compound & symmetry & system & method & remark & result \\
\hline
Ca3Mg3In2Ga & - & slab cut parallel to the (10-10) plane, roughly 14 angstroms thick, using the ordered phase's crystallographic axes, outermost calcium atoms replaced by strontium & PBEsol & - & E_vac − EF 2.94 eV \\
In3Sn3GaBi & Pmm2, no. 25 & - & GAM & doubtful: it includes the strain energy of another functional's geometry & formation energy per atom 0.01 eV atom⁻¹ \\
Sr2MgPt2Sn3(010) slab & Cm, no. 8 & 8.8 Å thick film & r²SCAN & - & computed energy band gap 0.00 eV \\
Ba3Pb5Si4O16 & Pm, no. 6 & - & WC & doubtful: it includes the strain energy of another functional's geometry & enthalpy of mixing ΔH_mix from the Pnma end members Ba2SiO4 and Pb2SiO4 -10.40 meV atom⁻¹ \\
Ti5Pd6Al & Immm, no. 71 & - & PET-OMat-S (machine-learned potential) & - & bulk modulus K 145 GPa \\
Zr5NbC6(010) slab & C2/m, no. 12 & 14.7 Å thick film & HSE06 & - & E_vac − EF 2.98 eV \\
BaLaTe2(11-20) slab & R-3m, no. 166 & 9.3 Å thick film & r²SCAN & - & computed energy band gap 0.00 eV \\
Cd2HgZnS4 & I-4 & neutral Zn-on-Hg antisite, 32-atom cell & HISS & - & computed largest eigenvalue gap in the neighborhood of the Fermi level 2.398 eV; computed gap between the highest occupied and lowest unoccupied levels 2.398 eV \\
BaSrSn3O8 & Cm, no. 8 & - & PBEsol & - & formation energy per atom -2.20 eV atom⁻¹ \\
PtOF2 & - & nanosheet & r²SCAN & - & ionization potential 9.31 eV \\
In4GaP4Sb(100) slab & Imm2, no. 44 & 8.4 Å thick film & r²SCAN & - & ionization potential 4.77 eV \\
BaVS2O8 & R-3, no. 148 & Cr atom occupying a vanadium lattice site (Cr_V), 1 in every 4 substituted & PBEsol & - & cell spin magnetic moment 13 Bohr magnetons; largest single-site spin moment (m_max) 3.315 Bohr magnetons \\